Computed values

Rh(CO) adsorbed on Rh(100); r²SCAN+rVV10//rev-vdW-DF2 (remark: the same calculation in rev-vdW-DF2 missed its lab check); reaction energy to form it from solid rhodium and gaseous CH4, H2O and H2: 1.67 eV
the reaction MoH2Cp2* → MoHCp2* + H* on Mo(110); optB88-vdW//rev-vdW-DF2 (remark: this method puts whole depositions too far uphill; an adsorbate's ring lies on the surface, and has nearly left its metal); reaction energy relative to isolated adsorbed species, without coadsorbate interactions: -0.19 eV
iodine transfer to the surface (SiH2I2* → SiH2I* + I*) on Si-terminated NiSi2(111) with an initial Si adatom density of 15.6 nm⁻², 1.15 nm² cell; RPBE//rev-vdW-DF2 (remark: the reactant is unbound in this method, so this means little); forward activation barrier from the adsorbed reactant: 0.57 eV
MoC [P-6m2], Pt migration by the vacancy mechanism, on C's site, paired with a vacancy of C; r2SCAN (remark: not checked against measurements; an upper bound; activation energies built on it missed their lab check); activation energy for migration within the (001) plane: 3.27 eV; upper bound on the barrier to 3D long-range migration, Em: 4.37 eV; maximum saddle-point energy of the dopant-moving jumps, with the lowest dopant–vacancy pair as zero: 1.67 eV
O_i near the a-Al2O3/a-In3GaZn2O8 interface, 1.3 Å into the amorphous Al2O3 from interface 1, bonded to 2 O at charge +2, bonded to 3 Al at charge -2; HSE06 (remark: one site in one model; one charge is only metastable; the glass itself may hold the carrier; includes a wider rearrangement of the stack; not converged with the cell's size; its depth differs with its charge; this method missed its lab check); Et − Ev (+2/+1), a-In3GaZn2O8: -0.01 eV; energy from the +2/+1 transition level up to the amorphous In3GaZn2O8 CBM: 2.27 eV; Et − Ev (+2/+1), a-Al2O3: -0.12 eV; energy from the +2/+1 transition level up to the amorphous Al2O3 CBM: 5.55 eV
antipolar orthorhombic Pbca Hf0.25Zr0.75O2 with a barium cation fraction of 3.12% and a compensating oxygen-vacancy concentration of 1.56% of O sites, stress-free, one quasi-random Zr24Hf7BaO63 cell; HSE06 on r²SCAN+rVV10 geometries (remark: not checked against measurements); shift of the highest occupied level from its position in the polar Pca2_1 phase, using anion alignment: -0.10 eV; conduction band edge relative to that of the polar Pca21 phase, with levels aligned at the anions: 0.01 eV
Ta_3 cluster on the clean wurtzite ZnO(10-10) surface, lowest form found, including any reaction with the surface; PBEsol (remark: the same calculation in r2SCAN+rVV10 missed its lab check; may include a change of the surface itself; an atom lies within the surface; it reacts with the surface, and a lower structure may well be missing); −E_form per atom of the adsorbed cluster, relative to isolated adatoms (positive = stable): 0.05 eV; formation energy per atom relative to the bulk metal: -0.57 eV
wurtzite AlN [P63mc], Y on Al's site next to Zn on Al's site, in its lowest form at each charge; HSE06 (remark: its two charges lie on unlike sites or axes; a charge isn't stable at this strain; not checked against measurements); Fermi level above EV at which the stable charge state changes between +1 and 0, with +2% biaxial strain in the (001) plane: -0.042 eV
TiN(111), with a full layer of F in the places of the next N, band of the symmetric Ti-F stretch of F bonded to three Ti (the higher in wavenumber of 2 such; one mode per cell), 0.9 nm² cell; r²SCAN+rVV10 (remark: not checked against measurements; an idealized termination); absolute IR intensity A per cell (E-field perpendicular to the surface): 120 km/mol
an extra Ni atom in amorphous La2Si2O7, charge +2, Fermi level at mid-gap, mean over cells' lowest sites; DD-PBE0 on r²SCAN geometries (remark: not checked against measurements; a learned potential made the glass; the glass settled further in some cells); E_sol vs. isolated Ni atom: -3.22 eV
HfO2 (polar orthorhombic, No. 29) doped with Ba and W on 3.12% and 3.12% of the cation sites respectively, stress-free, one quasi-random Hf30BaWO64 cell; HSE06 (remark: not checked against measurements); cell parameter a: 5.280 Å; cell parameter b: 5.059 Å; cell length c: 5.091 Å
clean In0.5Ga0.5As(110) slab, O atom (bonded to Mo, and to Ga of the surface) of intact adsorbed MoO2Cl2, coverage 0.69 per nm²; r²SCAN on r²SCAN+rVV10 geometries (remark: the alloy is an ordered stand-in); Bader atomic charge q(O) in the electronic ground state: -0.96 e
BaZrO3 perovskite (2 Y_Zr + 1 O vacancy per 8 f.u.), lowest arrangement found, stress-free, space group Pmm2, pseudocubic axes a ≤ b ≤ c, single domain at 0 K and fixed strain; r²SCAN+rVV10 with PBEsol's Born charges and ε∞ (remark: this method missed its lab check; the cell is polar, so this may be a frozen ferroelectric's response); average static dielectric constant: 40.3; εa(0): 44.2; static relative permittivity along the b axis: 38.0; static dielectric constant along c: 38.8
alpha-quartz O2Si, Zr-Na pair (Zr_{Si}–Na_{i}), charge 0, spin 1/2, about C1 symmetry, nucleus: O with 2 Si at 1.62 to 1.63 Å, 3.32 Å from the atom with the most spin; HSE06 (remark: this charge is never the stable one); ¹⁷O isotropic hyperfine coupling constant: -10.1 MHz; electron–nuclear dipolar coupling constant T for ¹⁷O (A∥ = A_iso + 2T): -1.36 MHz; ¹⁷O quadrupole coupling constant: -5.41 MHz; ηQ: 0.09; Voronoi spin population of the atom: 0.022 electrons; local s-channel spin population (PAW-sphere projection): 0.001 electrons
GaN [P63mc, #186], ordered substitutional alloy with B occupying 1/8 of the Ga sites, wurtzite structure, neutral Ga7BN8 cell of symmetry P3m1, in tension along [0001], other stresses relaxed; r2SCAN; true tensile stress σ at ε = 1%: 3.85 GPa; true tensile stress σ at ε = 2.5%: 9.66 GPa; true tensile stress σ at ε = 5%: 18.5 GPa; true tensile stress σ at ε = 6.2%: 22.1 GPa; true tensile stress σ at ε = 7.5%: 25.2 GPa; true tensile stress σ at ε = 8.1%: 26.0 GPa
the reaction SiHCl3* → SiCl3* + H* on Si-terminated Mo3Si(110) precovered with 8.9 Si per nm², 1.35 nm² cell; optB88-vdW//rev-vdW-DF2 (remark: the same calculation in rev-vdW-DF2 missed its lab check on clean surfaces' barriers; it binds differently on the clean surface; the clean surface's value is doubtful); change in apparent activation energy relative to the clean surface, both measured from the gas phase: 0.45 eV